With HSE06+D3, we obtain for LaBa4AsS4 [#87] a volume of 30.7 Å³/atom. Calculations on Be3CdSe4 [#33] with r2SCAN+rVV10 yield a volume of 19.4 Å³/atom. With r2SCAN+rVV10, we obtain for Cs4SnS4 [P-43n] a volume of 37.8 Å³/atom. With DFT-r2SCAN, we obtain for IrFe3Sc2 [#166] a volume of 15.3 Å³/atom. Calculations on Sn4Ca24O31S [#99] with r2SCANh yield a volume of 14.6 Å³/atom. Calculations on TlIr8W [#65] with DFT-r2SCAN yield a volume of 16.3 Å³/atom. Calculations on Nb3NiF18 [#2] with r2SCAN+rVV10 yield a volume of 12.9 Å³/atom. With DFT-r2SCAN, we obtain for Sn6PdHo2 [#65] a volume of 24.7 Å³/atom.